First-principles data

clean Pt(111), one impact of a neutral 14.3 eV Xe atom, polar angle of incidence 45°, impact parameters of 0.89 Å and 1.11 Å with respect to two first-layer Pt atoms, surface temperature 0 K, depth counted downward from the top host atom / r²SCAN molecular dynamics (remark: one trajectory, not a mean) / gain in potential energy (at 1.3 fs): -0.06 eV / gain in potential energy (at 16.5 fs): -0.10 eV / gain in potential energy (at 30.6 fs): -0.12 eV / gain in potential energy (at 44.8 fs): 0.00 eV / gain in potential energy (at 59 fs): 0.45 eV / gain in potential energy (at 73.7 fs): 2.61 eV
Si(110) with a monolayer of H in on-top sites (one per top-layer Si), recoil ejection of SiH from the surface, kick 25° from the outward normal at a random open azimuth to the group SiH as a whole, which has 3 Si-Si bonds to the surface and whose Si lies 1.22 Å below the highest atom, 1.25 nm² cell at 0 K, one trajectory after a recoil of 11.61 eV / r²SCAN molecular dynamics / gain in potential energy (at 7.28 fs): 1.42 eV / gain in potential energy (at 13.63 fs): 3.20 eV / gain in potential energy (at 21.46 fs): 4.96 eV / gain in potential energy (at 30.11 fs): 6.42 eV / gain in potential energy (at 40.53 fs): 6.80 eV / gain in potential energy (at 53.05 fs): 6.86 eV
fluorinated monoclinic HfO2(-111) surface with 18.3 F atoms per nm², one impact of a neutral 15 eV Ar atom, incident along the normal, aimed at a point 0.1 Å from the highest Hf atom, on a line that passes 0.54 Å from F 1.8 Å above the top and 0.10 Å from Hf at the top, slab at 0 K, depths below the host's highest atom, negative above it / r²SCAN molecular dynamics (remark: the total energy wasn't well conserved; one trajectory, not a mean) / gain in potential energy (at 1.3 fs): 0.00 eV / gain in potential energy (at 8.9 fs): 0.13 eV / gain in potential energy (at 16.7 fs): 1.70 eV / gain in potential energy (at 23.8 fs): 5.48 eV / gain in potential energy (at 28 fs): 5.87 eV / gain in potential energy (at 44.1 fs): 6.38 eV
clean W(100), one impact of a neutral 15 eV He atom, incident at 90° to the surface plane, undeflected path 1.08 and 1.44 Å from W atoms at the top and 1.5 Å below it, respectively, target temperature 0 K, depth increasing inward from the highest host atom / r²SCAN molecular dynamics (remark: one trajectory, not a mean) / gain in potential energy (at 16.4 fs): 5.35 eV / gain in potential energy (at 19.9 fs): 9.02 eV / gain in potential energy (at 28.6 fs): 11.77 eV / gain in potential energy (at 32.7 fs): 4.04 eV / gain in potential energy (at 41.2 fs): 0.61 eV / gain in potential energy (at 46.5 fs): 0.70 eV